r²SCAN run on Al₂In₂CaBaTe₈ [P422, tetragonal] finished: density = 4.890 g/cm³, mean nearest-neighbour distance = 2.796 Å, length of lattice vector a = 8.450 Å, lattice parameter c = 7.047 Å, avg. distance from Ba to its 8 NNs = 3.604 Å, avg. distance from Ca to its 8 NNs = 3.439 Å
GGA-PBEsol run on Ga₂LiNaSe₄ [I4̄, tetragonal] finished: electron effective mass m* = 0.23 m_0